Relaxed structures from a DFT study of interstitial H at the In core of the 90° Shockley partial in InP (F-43m)

They can include metastable forms and reference structures, such as a clean host or a free molecule. Learned potentials proposed many of the starting structures, and made any amorphous part.

The defect in the dipole's cell (HIn288P288, net moment 1 μB), relaxed in r2SCAN:
577
Lattice="20.4103 -20.5032 0.021 22.9027 20.5032 -0.0398 0 0 16.707" pbc="T T T"
In 23.605 -16.652 0.013
P 11.416 -10.666 0.022
P 21.137 -7.263 0.003
P 28.302 -7.268 0.001
In 8.949 -6.375 0.015
In 23.546 -6.398 0.001
In 30.702 -6.431 0.021
P 30.776 -3.871 0.005
P 37.687 -3.926 -0.002
P 8.852 -3.813 0.011
P 23.694 -3.838 -0.003
In 3.96 -2.984 0.009
In 18.935 -2.988 -0.001
P 19.368 -0.454 -0.004
In 1.107 0.429 0.005
In 8.181 0.456 0.03
P 36.875 2.936 -0.005
P 22.075 2.99 -0.009
P 15.008 3.109 -0.01
In 17.387 3.904 0
In 24.495 3.865 -0.012
P 17.443 6.445 0.006
P 24.601 6.421 -0.006
P 31.882 6.361 0.036
In 19.836 7.285 -0.003
In 27.023 7.265 -0.001
In 34.305 7.25 -0.006
P 12.65 9.796 -0.014
P 19.841 9.834 0.003
P 27.053 9.828 -0.006
In 15.045 10.632 0.031
In 22.237 10.693 -0.009
In 29.472 10.684 0.006
P 22.182 13.25 -0.014
P 29.438 13.25 -0.016
In 17.388 14.032 -0.005
In 24.585 14.102 -0.02
In 19.631 17.496 -0.03
P 3.537 -0.444 0.069
In 31.873 3.777 0.104
P 15.004 13.176 0.082
In 14.56 0.597 0.207
In 33.177 -3.072 0.267
P 33.925 -0.616 0.879
In 12.074 0.597 1.491
P 36 -0.619 1.763
P 12.758 -3.724 1.936
In 12.673 -6.306 2.033
P 30.042 -0.495 1.999
In 25.388 0.444 1.994
In 40.842 0.446 2.046
P 11.431 3.036 2.029
In 6.744 3.91 2.047
In 9.063 7.292 2.038
In 23.219 17.51 2.05
P 22.841 20.057 2.044
P 17.619 -17.507 2.094
In 20.026 -16.648 2.097
P 19.909 -14.093 2.093
P 27.081 -14.051 2.069
In 15.025 -13.268 2.1
In 22.313 -13.238 2.093
P 15.035 -10.686 2.095
P 22.284 -10.683 2.089
P 29.449 -10.674 2.079
In 31.861 -9.893 2.089
In 10.213 -9.765 2.115
In 17.461 -9.825 2.096
In 24.682 -9.816 2.091
P 31.845 -7.359 2.091
P 17.517 -7.257 2.1
P 24.72 -7.264 2.087
P 10.23 -7.175 2.102
In 19.944 -6.405 2.094
In 27.121 -6.42 2.085
P 27.226 -3.864 2.075
P 5.223 -3.815 2.106
P 20.1 -3.845 2.099
In 36.514 -3.127 2.103
In 22.525 -2.967 2.082
In 29.623 -3.033 2.089
In 7.644 -2.915 2.138
In 15.287 -2.931 2.06
P 15.912 -0.443 2.123
P 22.945 -0.428 2.062
In 4.787 0.436 2.128
In 18.286 0.427 2.11
P 4.389 2.98 2.071
P 18.512 2.983 2.086
P 25.711 2.992 2.063
In 35.541 3.715 2.083
In 28.169 3.821 2.071
In 13.793 3.95 2.055
In 20.906 3.856 2.085
P 35.506 6.318 2.069
P 21.007 6.412 2.086
P 28.244 6.392 2.081
P 13.844 6.479 2.086
In 30.678 7.239 2.128
In 16.251 7.267 2.095
In 23.409 7.281 2.085
P 16.246 9.809 2.114
P 23.437 9.84 2.083
P 30.704 9.824 2.094
In 18.636 10.666 2.093
In 25.848 10.697 2.082
P 18.583 13.216 2.093
P 25.811 13.26 2.072
In 20.968 14.087 2.076
In 28.226 14.126 2.077
P 20.834 16.641 2.058
In 34.227 -6.531 2.217
P 7.247 -0.371 2.234
P 33.034 2.879 2.24
P 34.165 -3.998 2.388
In 32.36 0.399 2.639
P 12.329 -0.426 3.865
In 28.833 0.425 4.038
In 37.091 0.421 3.994
In 11.639 -2.891 4.091
P 26.445 -0.44 4.132
P 39.573 -0.44 4.068
In 1.129 0.434 4.149
P 14.928 2.972 4.123
P 7.877 3.106 4.144
In 39.28 3.838 4.135
In 10.265 3.947 4.123
P 10.258 6.484 4.123
P 24.434 16.647 4.142
In 19.635 17.526 4.137
P 21.224 -17.518 4.182
In 23.619 -16.657 4.184
P 16.273 -14.103 4.182
P 23.504 -14.104 4.179
In 18.691 -13.246 4.18
In 25.896 -13.244 4.176
P 11.42 -10.679 4.194
P 18.676 -10.686 4.178
P 25.853 -10.695 4.176
In 28.25 -9.866 4.172
In 13.832 -9.77 4.174
In 21.088 -9.83 4.177
P 21.14 -7.272 4.176
P 28.249 -7.328 4.175
P 13.861 -7.183 4.154
In 30.662 -6.587 4.185
In 16.312 -6.367 4.184
In 23.545 -6.401 4.173
In 9.027 -6.24 4.192
P 30.641 -4.067 4.161
P 37.7 -3.902 4.204
P 16.432 -3.803 4.192
P 23.687 -3.847 4.168
P 9.063 -3.631 4.194
In 3.932 -2.991 4.182
In 18.901 -2.966 4.18
In 26.094 -2.986 4.162
P 3.537 -0.447 4.163
P 19.361 -0.435 4.238
In 14.725 0.401 4.201
In 21.793 0.437 4.179
P 29.359 2.947 4.182
P 22.09 2.988 4.167
P 36.847 2.969 4.155
In 17.318 3.833 4.165
In 24.51 3.856 4.156
P 17.411 6.39 4.181
P 24.617 6.419 4.165
P 31.878 6.353 4.238
In 34.308 7.234 4.163
In 12.656 7.294 4.172
In 19.807 7.252 4.174
In 27.038 7.279 4.165
P 12.642 9.829 4.175
P 19.827 9.806 4.177
P 27.079 9.85 4.164
In 15.052 10.618 4.21
In 22.223 10.678 4.171
In 29.501 10.73 4.174
P 22.172 13.235 4.164
P 29.507 13.314 4.158
In 17.39 14.049 4.187
In 24.572 14.092 4.157
In 31.856 3.769 4.324
P 15.024 13.154 4.259
In 8.363 0.589 4.371
In 32.93 -3.115 4.467
P 32.248 -0.635 5.11
In 10.845 0.589 5.652
P 30.17 -0.635 5.952
P 36.123 -0.494 6.144
In 29.583 -3.127 6.237
In 40.814 0.431 6.153
In 25.361 0.459 6.248
P 11.437 3.035 6.178
In 13.827 3.861 6.223
In 28.136 3.853 6.244
P 13.837 6.414 6.24
In 9.065 7.282 6.222
P 25.799 13.24 6.243
In 20.967 14.093 6.249
In 28.213 14.1 6.238
P 20.83 16.65 6.229
In 23.215 17.52 6.227
P 22.844 20.069 6.188
P 17.596 -17.517 6.266
In 20.009 -16.66 6.267
P 19.899 -14.102 6.271
P 27.081 -14.063 6.275
In 15.067 -13.224 6.271
In 22.305 -13.248 6.268
P 15.051 -10.654 6.259
P 22.275 -10.691 6.268
P 29.45 -10.679 6.262
In 31.854 -9.873 6.288
In 10.216 -9.77 6.28
In 17.477 -9.816 6.265
In 24.673 -9.828 6.262
P 17.53 -7.255 6.257
P 24.706 -7.276 6.265
P 31.844 -7.337 6.297
P 10.23 -7.18 6.275
In 27.109 -6.45 6.267
In 19.954 -6.405 6.262
In 12.669 -6.302 6.265
P 27.189 -3.899 6.263
P 5.197 -3.849 6.258
P 20.106 -3.849 6.256
P 12.74 -3.716 6.271
In 22.53 -2.976 6.259
In 36.499 -3.038 6.274
In 7.604 -2.926 6.255
In 15.248 -2.916 6.302
P 6.983 -0.436 6.29
P 22.953 -0.438 6.262
In 4.615 0.428 6.285
In 18.127 0.432 6.311
P 4.378 2.985 6.257
P 18.488 2.976 6.257
P 25.693 3.003 6.254
In 20.896 3.841 6.251
In 35.632 3.84 6.28
In 6.748 3.894 6.253
P 21.001 6.401 6.259
P 28.234 6.415 6.261
P 35.554 6.404 6.255
In 16.233 7.248 6.27
In 23.406 7.266 6.252
In 30.666 7.264 6.304
P 16.241 9.794 6.296
P 23.433 9.826 6.256
P 30.7 9.84 6.268
In 18.634 10.65 6.265
In 25.844 10.679 6.252
P 18.589 13.2 6.265
In 34.236 -6.522 6.362
P 15.664 -0.38 6.422
P 33.214 2.938 6.42
P 34.184 -3.985 6.47
In 33.82 0.45 6.819
P 10.574 -0.432 8.037
In 29.126 0.431 8.184
In 37.348 0.396 8.19
In 25.888 -13.199 8.346
In 28.276 -9.823 8.349
P 13.892 -7.226 8.33
P 16.487 -3.845 8.344
In 26.102 -2.959 8.344
In 11.266 -2.905 8.257
P 19.37 -0.454 8.345
P 39.743 -0.452 8.287
P 26.635 -0.433 8.265
In 1.084 0.428 8.347
In 8.185 0.421 8.343
In 21.774 0.442 8.331
P 36.873 2.935 8.349
P 7.935 2.989 8.319
P 22.075 2.99 8.344
P 29.393 2.975 8.31
P 15.006 3.104 8.335
In 39.283 3.85 8.328
In 10.293 3.904 8.267
In 17.384 3.901 8.349
In 24.495 3.864 8.341
P 10.256 6.445 8.303
P 24.601 6.42 8.348
In 34.305 7.25 8.348
In 12.659 7.254 8.325
In 19.834 7.282 8.349
P 12.648 9.792 8.339
P 27.052 9.826 8.347
In 22.235 10.691 8.344
P 22.178 13.247 8.339
P 29.437 13.246 8.336
In 17.387 14.032 8.349
In 24.581 14.098 8.331
P 24.447 16.654 8.315
In 19.63 17.495 8.324
P 21.211 -17.52 8.358
In 23.603 -16.653 8.356
P 16.276 -14.092 8.363
P 23.507 -14.096 8.357
In 18.694 -13.238 8.361
P 11.416 -10.666 8.375
P 18.673 -10.676 8.359
P 25.871 -10.653 8.351
In 13.84 -9.8 8.354
In 21.087 -9.823 8.356
P 21.136 -7.263 8.357
P 28.301 -7.271 8.356
In 8.948 -6.375 8.364
In 16.335 -6.399 8.35
In 23.546 -6.398 8.354
In 30.7 -6.433 8.375
P 30.774 -3.873 8.359
P 37.686 -3.926 8.352
P 8.849 -3.816 8.355
P 23.693 -3.838 8.35
In 3.954 -2.992 8.353
In 18.934 -2.987 8.351
P 3.501 -0.455 8.386
P 17.442 6.442 8.358
P 31.882 6.361 8.389
In 27.023 7.263 8.353
P 19.839 9.832 8.357
In 15.043 10.63 8.383
In 29.472 10.681 8.359
P 15.003 13.174 8.436
In 31.873 3.777 8.458
In 33.173 -3.071 8.62
In 14.563 0.592 8.555
P 33.923 -0.618 9.233
In 12.068 0.604 9.813
P 36 -0.617 10.125
P 12.752 -3.711 10.281
In 25.388 0.445 10.348
P 17.618 -17.509 10.447
In 20.024 -16.648 10.449
P 19.908 -14.094 10.447
P 27.08 -14.059 10.422
In 22.311 -13.238 10.443
P 15.035 -10.686 10.447
P 22.283 -10.683 10.442
P 29.449 -10.687 10.434
In 31.859 -9.897 10.441
In 17.461 -9.825 10.449
In 24.681 -9.818 10.441
P 31.845 -7.363 10.445
P 24.72 -7.265 10.44
In 19.944 -6.405 10.447
In 27.121 -6.421 10.439
In 12.671 -6.297 10.385
P 27.226 -3.865 10.43
In 22.525 -2.967 10.435
In 29.623 -3.034 10.443
In 15.288 -2.939 10.411
P 30.041 -0.495 10.354
P 22.945 -0.427 10.416
In 4.708 0.427 10.442
In 40.842 0.444 10.402
P 4.382 2.978 10.421
P 11.438 3.04 10.353
P 18.511 2.983 10.437
P 25.711 2.992 10.417
In 35.542 3.714 10.439
In 28.169 3.821 10.425
In 6.737 3.904 10.366
In 20.906 3.855 10.438
In 13.802 3.951 10.399
P 35.506 6.317 10.423
P 21.006 6.411 10.439
P 28.244 6.392 10.435
P 13.843 6.479 10.435
In 9.066 7.277 10.387
In 16.25 7.268 10.447
In 23.408 7.278 10.438
P 23.434 9.837 10.436
P 30.705 9.824 10.447
In 18.635 10.665 10.446
In 25.845 10.692 10.434
P 18.581 13.215 10.446
P 25.804 13.254 10.424
In 20.966 14.086 10.429
In 28.219 14.113 10.427
P 20.833 16.64 10.412
In 23.217 17.509 10.402
P 22.84 20.056 10.4
In 15.025 -13.268 10.453
In 10.214 -9.765 10.468
P 17.517 -7.258 10.453
P 10.23 -7.174 10.452
P 5.209 -3.829 10.457
P 20.1 -3.845 10.452
In 36.514 -3.125 10.457
In 7.635 -2.957 10.481
P 15.927 -0.453 10.462
P 7.156 -0.418 10.507
In 18.298 0.428 10.461
In 30.678 7.239 10.482
P 16.245 9.809 10.467
In 34.226 -6.532 10.57
P 33.034 2.879 10.594
P 34.165 -3.999 10.74
In 32.359 0.399 10.991
P 12.357 -0.432 12.223
In 37.102 0.421 12.346
In 11.646 -2.901 12.446
P 39.583 -0.44 12.429
In 28.833 0.425 12.393
In 10.292 3.92 12.442
P 21.221 -17.52 12.536
In 23.614 -16.655 12.534
P 16.274 -14.103 12.535
P 23.501 -14.104 12.532
In 18.692 -13.246 12.533
In 25.891 -13.242 12.523
P 11.419 -10.678 12.547
P 18.676 -10.686 12.532
P 25.852 -10.694 12.528
In 28.251 -9.87 12.523
In 13.832 -9.77 12.525
In 21.088 -9.83 12.53
P 21.14 -7.272 12.529
P 28.249 -7.331 12.528
P 13.861 -7.182 12.504
In 30.662 -6.587 12.538
In 16.313 -6.369 12.538
In 23.545 -6.401 12.526
In 9.027 -6.248 12.544
P 30.642 -4.067 12.515
P 16.434 -3.804 12.545
P 23.687 -3.846 12.521
P 9.065 -3.631 12.542
In 3.93 -2.996 12.536
In 18.904 -2.966 12.533
In 26.093 -2.985 12.516
P 3.534 -0.449 12.525
P 26.444 -0.439 12.486
In 1.123 0.432 12.508
In 14.767 0.401 12.536
In 21.795 0.438 12.534
P 29.359 2.947 12.536
P 14.929 2.974 12.474
P 22.09 2.988 12.521
P 36.85 2.969 12.51
P 7.874 3.156 12.507
In 17.323 3.836 12.518
In 39.281 3.838 12.489
In 24.51 3.856 12.509
P 17.411 6.392 12.534
P 24.617 6.419 12.519
P 10.255 6.46 12.478
In 34.308 7.234 12.517
In 12.652 7.288 12.521
In 19.808 7.252 12.527
In 27.038 7.279 12.519
P 12.638 9.824 12.528
P 19.827 9.807 12.53
P 27.079 9.85 12.518
In 22.222 10.677 12.524
In 29.501 10.729 12.527
P 22.171 13.234 12.518
P 29.506 13.314 12.51
In 17.389 14.048 12.541
In 24.571 14.09 12.511
P 24.432 16.646 12.496
In 19.637 17.526 12.492
P 37.702 -3.903 12.557
P 19.363 -0.435 12.594
In 7.975 0.65 12.642
P 31.878 6.353 12.592
In 15.049 10.615 12.563
P 15.023 13.151 12.612
In 31.857 3.769 12.678
In 32.932 -3.116 12.819
H 9.709 0.373 13.088
P 32.251 -0.636 13.463
In 11.239 0.599 14.228
P 30.172 -0.634 14.304
P 36.128 -0.494 14.494
In 40.824 0.432 14.512
P 11.437 3.09 14.55
P 17.599 -17.517 14.62
In 20.011 -16.66 14.623
P 19.899 -14.102 14.625
P 27.076 -14.045 14.629
In 15.067 -13.224 14.623
In 22.304 -13.248 14.623
P 15.051 -10.655 14.61
P 22.275 -10.69 14.622
P 29.451 -10.682 14.614
In 31.855 -9.873 14.642
In 10.216 -9.77 14.634
In 17.477 -9.816 14.618
In 24.673 -9.826 14.614
P 17.53 -7.255 14.611
P 24.706 -7.275 14.617
P 10.23 -7.179 14.63
In 19.954 -6.405 14.616
In 27.109 -6.449 14.618
In 12.673 -6.312 14.618
P 27.19 -3.898 14.615
P 5.2 -3.844 14.615
P 20.107 -3.849 14.61
P 12.748 -3.722 14.623
In 29.584 -3.125 14.589
In 22.531 -2.976 14.612
In 36.502 -3.038 14.627
In 7.617 -2.95 14.606
P 22.952 -0.438 14.618
In 25.36 0.46 14.603
P 4.374 2.987 14.61
P 18.488 2.979 14.612
P 25.693 3.004 14.608
In 20.897 3.842 14.605
In 35.633 3.841 14.633
In 6.73 3.921 14.634
In 13.858 3.879 14.581
In 28.136 3.854 14.598
P 13.838 6.425 14.594
P 21.002 6.402 14.613
P 28.234 6.416 14.615
P 35.554 6.405 14.609
In 9.067 7.279 14.576
In 16.239 7.252 14.624
In 23.407 7.267 14.606
P 16.242 9.797 14.649
P 23.434 9.828 14.609
P 30.7 9.842 14.622
In 18.635 10.652 14.619
In 25.845 10.681 14.605
P 18.59 13.201 14.619
P 25.801 13.243 14.596
In 20.968 14.094 14.604
In 28.214 14.101 14.593
P 20.833 16.651 14.584
In 23.219 17.521 14.584
P 22.857 20.071 14.556
P 31.844 -7.337 14.65
In 34.236 -6.523 14.715
In 15.259 -2.915 14.656
P 6.985 -0.444 14.686
In 4.599 0.43 14.655
In 18.131 0.434 14.669
In 30.666 7.265 14.658
P 34.186 -3.984 14.823
P 15.664 -0.376 14.776
P 33.216 2.938 14.774
In 33.828 0.451 15.168
P 10.562 -0.463 16.431
In 29.125 0.431 16.537
In 37.351 0.398 16.538
In 11.282 -2.949 16.618
P 39.744 -0.452 16.641
P 26.635 -0.433 16.618
P 21.214 -17.52 16.713
P 16.277 -14.091 16.717
P 23.507 -14.095 16.711
In 18.695 -13.238 16.715
In 25.885 -13.191 16.708
P 18.673 -10.676 16.712
P 25.87 -10.647 16.705
In 13.842 -9.804 16.707
In 21.087 -9.822 16.71
In 28.276 -9.819 16.7
P 13.895 -7.231 16.684
In 16.336 -6.399 16.705
P 16.488 -3.844 16.701
In 26.102 -2.959 16.697
In 21.773 0.442 16.686
P 7.932 3.013 16.681
P 29.393 2.975 16.663
In 10.291 3.921 16.671
In 39.284 3.851 16.681
P 10.258 6.457 16.661
In 12.664 7.259 16.686
P 24.454 16.659 16.67
